DFT (r2SCAN) run on Ca2AuN (#63) finished: bulk modulus = 65 GPa
DFT (r2SCAN) run on LaGaN (#63) finished: bulk modulus = 101 GPa
DFT (r2SCAN) run on CaLaGa3 (#63) finished: bulk modulus = 56 GPa
DFT (r2SCAN) run on NaHg2 (#191) finished: bulk modulus = 29 GPa